Simulation summary

Cs$_{2}$SnBrClI$_{2}$ (space group #12)
functional: B1WC
remark: doubtful: it includes the strain energy of another functional's geometry
energy of mixing from Cs2SnCl2I2 and Cs2SnBr2I2 in the I4/mmm structure: 1.513 meV/atom